Compound	Symmetry	Case	Functional	Remark	Result
In$_{5}$GaSb$_{6}$	C222, orthorhombic	-	HSE06	-	computed band gap 0.27 eV
Sr2Ca2AsBiO	I4mm	-	r2SCAN	-	onset of strong absorption (10 per μm) 2.368 eV; reflectance at 589 nm 28.29 %; refractive index at 589 nm 3.256; refractive index at 193 nm 1.266; extinction coefficient at 193 nm 1.818
NbRuCoIr	F-43m	-	HSE06	doubtful: it includes the strain energy of another functional's geometry	energy of formation -0.13 eV/atom
Pb$_{4}$HgS$_{5}$	R$\bar{3}$m, rhombohedral	-	PBEsol	doubtful	mean electron mass 0.17 m_e
Mg$_{2}$Mo$_{4}$NiRh$_{5}$	I4/mmm, tetragonal	+1% biaxial strain in the (001) plane	r2SCAN	-	density of states within about 0.4 eV of the Fermi level 0.661 states/eV per atom; mean in-plane stress, positive in tension 3.246 GPa
BaSr$_{5}$Au$_{4}$Zn$_{4}$As$_{8}$	C2/m, monoclinic	-	PBEsol	-	volume 23.7 Å³/atom
NbCo2NiSi5	P3m1	+1.5% uniaxial strain along [1-100], other dimensions held	MS1	-	density of states within about 0.2 eV of the Fermi level 0.222 states/eV per atom
Ga$_{3}$AlNP$_{3}$	Amm2, orthorhombic	-	PBEsol	-	bulk modulus 98 GPa
Ti$_{3}$MoCo$_{2}$	P$\bar{3}$m1, trigonal	on the lattice of Ti3MoRh2	BEEF-vdW	-	net moment 0.06 μB/atom
Te$_{2}$Se	R3m, rhombohedral	-1.2% biaxial strain in the (0001) plane	HSE06+D3	-	computed band gap 0.89 eV
Cu$_{2}$CoAl$_{4}$	P4/mmm, tetragonal	-	PBEsol	without LO-TO splitting	top optical phonon 355 cm-1
ordered Hg$_{0.4}$Zn$_{0.6}$Te	R3m, rhombohedral	-	r2SCAN	-	mean electron mass 0.05 m_e
SrC$_{4}$O$_{4}$	I4$_{1}$/amd, tetragonal	-	MS0	-	computed band gap 4.60 eV
AlB$_{2}$As$_{3}$	P6$_{3}$mc, hexagonal	-	PET-OMat-S (machine-learned potential)	-	volume 16.9 Å³/atom
In$_{2}$RuAlO$_{6}$	R$\bar{3}$, rhombohedral	-	WC	doubtful: it includes the strain energy of another functional's geometry	energy of formation -1.72 eV/atom
CaRhCoP2	I-4m2	-	PET-OMat-S (machine-learned potential)	-	volume 15.1 Å³/atom
Sr$_{2}$CaB$_{2}$Se$_{6}$	C2/m, monoclinic	-	GLLB-SC	-	mean electron mass 0.93 m_e
GaInAl2N4	C2/m	-1.5% uniaxial strain along [001]	HSE06	-	volume 9.5 Å³/atom
CsRbNiH4	I-4m2	-	PBEsol	-	bulk modulus 14 GPa
LaYRu2CSi2	Cm	-	PBEsol	-	volume 17.3 Å³/atom
IrGe	P2$_{1}$/c, monoclinic	on the lattice of IrSi	HSE06	doubtful	computed smallest direct gap 1.071 eV
CoAg$_{6}$Al	P4/mmm, tetragonal	+2.25% biaxial strain in the (001) plane	WC	-	net moment 0.00 μB/atom
Pb$_{7}$STe$_{6}$	C2/m, monoclinic	-	GFN1-xTB (tight binding)	-	volume 28.9 Å³/atom
Fe$_{3}$Co$_{4}$Pd$_{3}$	P3m1, trigonal	-	MACE-MPA-0 (machine-learned potential)	-	lowest optical phonon at the zone centre (negative if imaginary) 30.33 cm⁻¹